compound  symmetry  case  method  remark  result
InAl2As3  #9  missing Al atom (v_Al), on the 4a site, fractional coordinates 0.0, 0.25, 0.5  r2SCAN+rVV10 with HSE06 band edges  further charges may be stable  full width at half maximum of the emission band at 300 K for electron capture at charge -2 0.20 eV
La3CuSiS7  P63  La vacancy  r2SCAN with HSE06 band edges  further charges may be stable  full width at half maximum of the emission band at 300 K for electron capture at charge -2 0.34 eV
LiZn(CO3)(OH)  Pmn21  Li on Zn's site  r2SCAN with HSE06 band edges  further charges may be stable  full width at half maximum of the emission band at 300 K for electron capture at charge 0 0.87 eV
Ca2Ge3O8  #12  Li incorporated on the Ca sublattice (Li_Ca)  r2SCAN with HSE06 band edges  further charges may be stable  full width at half maximum of the emission band at 300 K for electron capture at charge 0 0.74 eV
wolframite-type MgWO4  -  Mg interstitial (Mg_i)  r2SCAN with HSE06 band edges  further charges may be stable  luminescence band width at 300 K for capture of a hole by the defect with charge +1 0.48 eV
Ba2MgSi2O7  C2/c  N on O's site, site 4e at 0 0.33 0.25  r2SCAN with HSE06 band edges  -  full width at half maximum of the emission band at 300 K for electron capture at charge 0 0.78 eV
CdZn7Se8  #216  missing Cd atom (v_Cd)  r2SCAN with HSE06 band edges  further charges may be stable  full width at half maximum of the emission band at 300 K for electron capture at charge -1 0.33 eV
2H-SnS2  -  Ga incorporated on the Sn sublattice (Ga_Sn)  r2SCAN+rVV10 with HSE06 band edges  -  full width at half maximum of the emission band at 300 K for electron capture at charge 0 0.40 eV
ScAlO3 perovskite  Pnma  F on O's site, site 4c at 0.46 0.25 0.62  r2SCAN with HSE06 band edges  further charges may be stable  luminescence band width at 300 K for capture of a hole by the defect with charge 0 0.66 eV
monoclinic As2Se3  -  Ge incorporated on the As sublattice (Ge_As), Wyckoff position 4e at (0.37, 0.2, 0.76)  r2SCAN+rVV10 with HSE06 band edges  -  full width at half maximum of the emission band at 300 K for electron capture at charge 0 0.38 eV
Y3ScO6  #148  missing O atom (v_O), site (0.03, 0.21, 0.4), multiplicity 18, Wyckoff letter f  HSE  further charges may be stable  luminescence band width at 300 K for capture of a hole by the defect with charge +1 0.63 eV
tetragonal SrTiO3  #140  Ti on the Sr site (Ti_Sr)  r2SCAN with HSE06 band edges  further charges may be stable; By its imaginary polar vibration the perfect crystal would distort at 0 K, and these numbers are for the undistorted form  luminescence band width at 300 K for capture of a hole by the defect with charge +1 0.59 eV
CaAlSiO4F  #15  missing Al atom (v_Al)  r2SCAN with HSE06 band edges  further charges may be stable  full width at half maximum of the emission band at 300 K for electron capture at charge -2 0.79 eV
Cu2CdSnTeSe3  Cm  Sb on Sn's site  r2SCAN+rVV10 with HSE06 band edges  -  luminescence band width at 300 K for capture of a hole by the defect with charge 0 0.21 eV
Al2O3  #60  Dy incorporated on the Al sublattice (Dy_Al)  r2SCAN with HSE06 band edges  -  full width at half maximum of the emission band at 300 K for electron capture at charge +1 0.86 eV
Sr4Nb2O9  #176  Sr interstitial (Sr_i)  r2SCAN with HSE06 band edges  further charges may be stable  luminescence band width at 300 K for capture of a hole by the defect with charge +1 0.67 eV